Calculations on a-Si₀.₃₉Zr₀.₃₁Ta₀.₃O₂.₁₅ with r2SCAN+rVV10 (remark: a learned potential made the glass) yield a harmonic heat capacity (100 K) of 0.169 J/(g K), a harmonic heat capacity (150 K) of 0.255 J/(g K), a harmonic heat capacity (200 K) of 0.324 J/(g K), a harmonic heat capacity (250 K) of 0.378 J/(g K), a harmonic heat capacity (300 K) of 0.420 J/(g K) and a harmonic heat capacity (400 K) of 0.480 J/(g K).
Calculations on Hf₃₄P₁₃Zr₅₃ metallic glass with r2SCAN meta-GGA (remark: a learned potential made the glass; some cells are partly ordered) yield a harmonic heat capacity (100 K) of 0.155 J/(g K), a harmonic heat capacity (150 K) of 0.185 J/(g K), a harmonic heat capacity (200 K) of 0.199 J/(g K), a harmonic heat capacity (250 K) of 0.206 J/(g K), a harmonic heat capacity (300 K) of 0.210 J/(g K) and a harmonic heat capacity (400 K) of 0.215 J/(g K).
Calculations on a-Nb₀.₄₇Bi₀.₂₄La₀.₁₅Zn₀.₁₄O₁.₉ with r2SCAN+rVV10 (remark: a learned potential made the glass) yield a harmonic heat capacity (500 K) of 0.423 J/(g K) and a harmonic heat capacity (600 K) of 0.436 J/(g K).
With r2SCAN meta-GGA, we obtain for B₂₅Ni₅₀Ta₈W₁₇ metallic glass (remark: a learned potential made the glass) a harmonic heat capacity (500 K) of 0.301 J/(g K) and a harmonic heat capacity (600 K) of 0.306 J/(g K).
With r2SCAN+rVV10, we obtain for a-As₄₉Se₅₁ (remark: a learned potential made the glass) a harmonic heat capacity (100 K) of 0.224 J/(g K), a harmonic heat capacity (150 K) of 0.269 J/(g K), a harmonic heat capacity (200 K) of 0.290 J/(g K), a harmonic heat capacity (250 K) of 0.301 J/(g K), a harmonic heat capacity (300 K) of 0.308 J/(g K) and a harmonic heat capacity (400 K) of 0.315 J/(g K).
Calculations on a-Al₀.₇Sr₀.₃O₁.₃₅ with r2SCAN+rVV10 (remark: a learned potential made the glass) yield a harmonic heat capacity (500 K) of 0.753 J/(g K) and a harmonic heat capacity (600 K) of 0.786 J/(g K).
Calculations on a-Zn₀.₃₁Al₀.₃In₀.₂₆Ga₀.₁₃O₁.₃₄₅ with r2SCAN+rVV10 (remark: a learned potential made the glass) yield a harmonic heat capacity (100 K) of 0.205 J/(g K), a harmonic heat capacity (150 K) of 0.304 J/(g K), a harmonic heat capacity (200 K) of 0.384 J/(g K), a harmonic heat capacity (250 K) of 0.444 J/(g K), a harmonic heat capacity (300 K) of 0.490 J/(g K) and a harmonic heat capacity (400 K) of 0.549 J/(g K).
Calculations on amorphous Mo52Ta26Si22 with r2SCAN meta-GGA (remark: a learned potential made the glass) yield a harmonic heat capacity (500 K) of 0.234 J/(g K) and a harmonic heat capacity (600 K) of 0.236 J/(g K).